| Crystal | System | Theory | Remark | EV-referenced ε(+1/0) of bixbyite In2O3 [eV] |
|---|---|---|---|---|
| Zn on In's site near the interface of amorphous Al2O3 on bixbyite In2O3(001) | 3.9 Å into the bixbyite In2O3 from interface 1 | TASK | one site in one model; one charge is only metastable; the same calculation in HSE06 missed its lab check | -0.04 |